We ran rVV10 on CSe2 (Cmce) (at 1 GPa) and found that its enthalpy relative to the R-3c phase is -15.82 meV/atom.